Simulation summary

DFT-r2SCAN gives BaInSr (space group I4mm, #107) an EFG tensor eigenvalue V_zz for Ba of -1.39 ×10²¹ V/m², an EFG asymmetry (Ba) of 0.00, an absolute value of eQV_zz/h at the barium nucleus of 7.92 MHz, a highest zero-field quadrupole resonance frequency of the Ba nuclei of 3.96 MHz, an EFG tensor eigenvalue V_zz for Sr of 2.60 ×10²¹ V/m² and an EFG asymmetry (Sr) of 0.00.
r2SCAN+rVV10 gives AgBaLaSe2Te (space group Cmcm, #63) an EFG tensor eigenvalue V_zz for Se of 12.4 ×10²¹ V/m² and an EFG asymmetry (Se) of 0.12.
DFT-r2SCAN gives Ca2PdZn (space group P4/mmm, #123) an EFG tensor eigenvalue V_zz for Ca of 0.57 ×10²¹ V/m², an EFG asymmetry (Ca) of 0.27, an absolute value of eQV_zz/h at the calcium nucleus of 0.558 MHz, a highest zero-field quadrupole resonance frequency of the Ca nuclei of 0.119 MHz, an EFG tensor eigenvalue V_zz for Pd of 2.14 ×10²¹ V/m² and an EFG asymmetry (Pd) of 0.00.
DFT-r2SCAN predicts that F6KNa2Sb (space group R3, #146) has an EFG tensor eigenvalue V_zz for K of 0.86 ×10²¹ V/m², an EFG asymmetry (K) of 0.00, an absolute value of eQV_zz/h at the potassium nucleus of 1.26 MHz, a highest zero-field quadrupole resonance frequency of the K nuclei of 0.629 MHz, an EFG tensor eigenvalue V_zz for Sb of -23.4 ×10²¹ V/m² and an EFG asymmetry (Sb) of 0.00.
DFT-r2SCAN predicts that NiSe4Zr2 (space group C2/m, #12) has an EFG tensor eigenvalue V_zz for Ni of 2.47 ×10²¹ V/m², an EFG asymmetry (Ni) of 0.99, an absolute value of eQV_zz/h at the nickel nucleus of 9.67 MHz, a highest zero-field quadrupole resonance frequency of the Ni nuclei of 5.56 MHz, an EFG tensor eigenvalue V_zz for Zr of -3.09 ×10²¹ V/m² and an EFG asymmetry (Zr) of 0.27.
r2SCAN+U gives FeGeO3 clinopyroxene (space group C2/c, #15) an EFG tensor eigenvalue V_zz for Ge of -9.50 ×10²¹ V/m², an EFG asymmetry (Ge) of 0.37, an absolute value of eQV_zz/h at the germanium nucleus of 45.0 MHz and a highest zero-field quadrupole resonance frequency of the Ge nuclei of 7.42 MHz.
DFT-r2SCAN gives AlB8NbSc2 (space group P6/mmm, #191) an EFG tensor eigenvalue V_zz for Sc of 1.73 ×10²¹ V/m², an EFG asymmetry (Sc) of 0.00, an absolute value of eQV_zz/h at the scandium nucleus of 9.19 MHz, a highest zero-field quadrupole resonance frequency of the Sc nuclei of 1.97 MHz, an EFG tensor eigenvalue V_zz for Nb of 2.52 ×10²¹ V/m² and an EFG asymmetry (Nb) of 0.00.
DFT-r2SCAN predicts that Ag2Ba3Mg9 (space group Immm, #71) has an EFG tensor eigenvalue V_zz for Ag of 6.12 ×10²¹ V/m² and an EFG asymmetry (Ag) of 0.86.
DFT-r2SCAN predicts that Al6Y (space group P4/nbm, #125) has an EFG tensor eigenvalue V_zz for Y of 0.51 ×10²¹ V/m² and an EFG asymmetry (Y) of 0.00.
r2SCAN+rVV10 gives As2Ca6I3Sb (space group C2/m, #12) an EFG tensor eigenvalue V_zz for Sb of 4.19 ×10²¹ V/m², an EFG asymmetry (Sb) of 0.03, an absolute value of eQV_zz/h at the antimony nucleus of 55.1 MHz, a highest zero-field quadrupole resonance frequency of the Sb nuclei of 16.5 MHz, an EFG tensor eigenvalue V_zz for As of 3.30 ×10²¹ V/m² and an EFG asymmetry (As) of 0.01.
DFT-r2SCAN predicts that Ba2PtSr2 (space group P4/mmm, #123) has an EFG tensor eigenvalue V_zz for Ba of -8.90 ×10²¹ V/m², an EFG asymmetry (Ba) of 0.12, an absolute value of eQV_zz/h at the barium nucleus of 50.8 MHz and a highest zero-field quadrupole resonance frequency of the Ba nuclei of 25.5 MHz.
DFT-r2SCAN gives Sm3AlC (space group Pm-3m) an EFG tensor eigenvalue V_zz for Al of 0.00 ×10²¹ V/m² and an EFG tensor eigenvalue V_zz for C of 0.00 ×10²¹ V/m².
r2SCAN+rVV10 predicts that C12H6MnN2O4 (space group C2/c, #15) has an EFG tensor eigenvalue V_zz for Mn of 1.74 ×10²¹ V/m², an EFG asymmetry (Mn) of 0.42, an absolute value of eQV_zz/h at the manganese nucleus of 13.9 MHz, a highest zero-field quadrupole resonance frequency of the Mn nuclei of 4.04 MHz, an EFG tensor eigenvalue V_zz for N of -7.85 ×10²¹ V/m² and an EFG asymmetry (N) of 0.16.
DFT-r2SCAN predicts that Ge2SiSr2Zn (space group P6_3/mmc, #194) has an EFG tensor eigenvalue V_zz for Sr of 0.77 ×10²¹ V/m², an EFG asymmetry (Sr) of 0.00, an absolute value of eQV_zz/h at the strontium nucleus of 5.72 MHz, a highest zero-field quadrupole resonance frequency of the Sr nuclei of 0.953 MHz, an EFG tensor eigenvalue V_zz for Zn of 12.4 ×10²¹ V/m² and an EFG asymmetry (Zn) of 0.00.
DFT-r2SCAN gives CeLiSi2 (space group Pnma, #62) an EFG tensor eigenvalue V_zz for Li of -0.05 ×10²¹ V/m², an EFG asymmetry (Li) of 0.48, an absolute value of eQV_zz/h at the lithium nucleus of 0.045 MHz and a highest zero-field quadrupole resonance frequency of the Li nuclei of 0.023 MHz.
DFT-r2SCAN gives AgAu2Sn4 (space group C2/m, #12) an EFG tensor eigenvalue V_zz for Ag of -4.74 ×10²¹ V/m² and an EFG asymmetry (Ag) of 0.16.
DFT-r2SCAN gives NaSmTiO4 (space group P4/nmm) an EFG tensor eigenvalue V_zz for Na of -0.33 ×10²¹ V/m², an EFG asymmetry (Na) of 0.00, an absolute value of eQV_zz/h at the sodium nucleus of 0.838 MHz, a highest zero-field quadrupole resonance frequency of the Na nuclei of 0.419 MHz, an EFG tensor eigenvalue V_zz for Ti of 2.33 ×10²¹ V/m² and an EFG asymmetry (Ti) of 0.00.
r2SCAN+rVV10 gives AtBr5Tl6 (space group C2/m, #12) an EFG tensor eigenvalue V_zz for At of -4.18 ×10²¹ V/m² and an EFG asymmetry (At) of 0.47.
r2SCAN+rVV10 gives Cl8H2IK (space group P-1, #2) an EFG tensor eigenvalue V_zz for K of -1.57 ×10²¹ V/m², an EFG asymmetry (K) of 0.40, an absolute value of eQV_zz/h at the potassium nucleus of 2.28 MHz, a highest zero-field quadrupole resonance frequency of the K nuclei of 1.17 MHz, an EFG tensor eigenvalue V_zz for H of 2.18 ×10²¹ V/m² and an EFG asymmetry (H) of 0.02.
DFT-r2SCAN gives Au4InSi (space group P-1, #2) an EFG tensor eigenvalue V_zz for In of 14.4 ×10²¹ V/m², an EFG asymmetry (In) of 0.71, an absolute value of eQV_zz/h at the indium nucleus of 268 MHz, a highest zero-field quadrupole resonance frequency of the In nuclei of 42.9 MHz, an EFG tensor eigenvalue V_zz for Si of 2.19 ×10²¹ V/m² and an EFG asymmetry (Si) of 0.46.
DFT-r2SCAN gives LaSc2 (space group C2/m, #12) an EFG tensor eigenvalue V_zz for La of -7.72 ×10²¹ V/m², an EFG asymmetry (La) of 0.53, an absolute value of eQV_zz/h at the lanthanum nucleus of 38.4 MHz and a highest zero-field quadrupole resonance frequency of the La nuclei of 8.00 MHz.
r2SCAN+rVV10 gives Fr2I6Zr (space group Fm-3m, #225) an EFG tensor eigenvalue V_zz for Fr of 0.00 ×10²¹ V/m², an EFG tensor eigenvalue V_zz for Zr of 0.00 ×10²¹ V/m², an EFG tensor eigenvalue V_zz for I of 19.7 ×10²¹ V/m², an EFG asymmetry (I) of 0.00, an absolute value of eQV_zz/h at the iodine nucleus of 327 MHz and a highest zero-field quadrupole resonance frequency of the I nuclei of 98.1 MHz.
DFT-r2SCAN gives CoGa5Tb (space group P4/mmm, #123) an EFG tensor eigenvalue V_zz for Co of -0.61 ×10²¹ V/m², an EFG asymmetry (Co) of 0.00, an absolute value of eQV_zz/h at the cobalt nucleus of 6.17 MHz and a highest zero-field quadrupole resonance frequency of the Co nuclei of 1.32 MHz.
r2SCAN+rVV10 gives AgCuZnGeTe4 (space group I-4) an EFG tensor eigenvalue V_zz for Zn of 1.33 ×10²¹ V/m², an EFG asymmetry (Zn) of 0.00, an absolute value of eQV_zz/h at the zinc nucleus of 3.93 MHz, a highest zero-field quadrupole resonance frequency of the Zn nuclei of 1.18 MHz, an EFG tensor eigenvalue V_zz for Ge of 0.77 ×10²¹ V/m² and an EFG asymmetry (Ge) of 0.00.